(001)-oriented GeMoO4 surface (space group P21212, orthorhombic) / r2SCAN+U / specific surface energy 1.25 J/m2
(001)-oriented Fe2Co3Pd5 surface (space group P4/mmm, tetragonal) / DFT-r2SCAN / specific surface energy 1.73 J/m2
(001)-oriented Fe6CoPd surface (space group P4/mmm, tetragonal) / DFT-r2SCAN / specific surface energy 1.91 J/m2
(21-30)-oriented Ba2Pd9Hg surface (space group P-6m2, hexagonal) / r2SCAN+rVV10 / specific surface energy 1.42 J/m2
(001)-oriented CsHf2Te3Se surface (space group P21/m, monoclinic) / r2SCAN+rVV10 / specific surface energy 0.28 J/m2
MoGeSi (space group Pnma), (100) surface / DFT-r2SCAN / specific surface energy 2.19 J/m2
(203)-oriented SrCaLaCu2ZnSi3 surface (space group Ama2, orthorhombic) / DFT-r2SCAN / specific surface energy 1.09 J/m2
(001)-oriented WCoB surface (space group Pnma, orthorhombic), spin polarisation off / DFT-r2SCAN / specific surface energy 3.81 J/m2
(10-10)-oriented BaAs surface (space group P-62m, hexagonal) / DFT-r2SCAN / specific surface energy 0.70 J/m2
(112)-oriented Li2CuAsS4 surface (space group I-4, tetragonal) / DFT-r2SCAN / specific surface energy 0.42 J/m2
(11-22)-oriented HfCo2 surface (space group P63/mmc, hexagonal) / DFT-r2SCAN / specific surface energy 2.46 J/m2
(111)-oriented Li4Pr2BeSiO8 surface (space group P-42m, tetragonal) / DFT-r2SCAN / specific surface energy 1.09 J/m2
(11-21)-oriented Ir4Cu2Ga9 surface (space group P31m, trigonal) / DFT-r2SCAN / specific surface energy 1.19 J/m2
(201)-oriented ordered Ta0.5Nb0.5 surface (space group P42/mmc, tetragonal) / DFT-r2SCAN / specific surface energy 2.44 J/m2
(010)-oriented NiPt2Si6 surface (space group Immm, orthorhombic), spin polarisation off / DFT-r2SCAN / specific surface energy 0.87 J/m2
Ba3Sc2Te2O12 (space group Pn-3m), (100) surface / DFT-r2SCAN (remark: may be polar) / specific surface energy 1.22 J/m2